{"formula": "tetragonal Cs₂ZnSiTe₄", "sg": "I4̄2m", "xc": "DD-r²SCANH", "computed band gap [eV]": 2.59}
{"formula": "orthorhombic CoPdAgIn", "sg": "Pmmm", "case": "[001], [010] shear strain component = +4.5%", "xc": "v2-sregTM", "computed band gap [eV]": 0.00}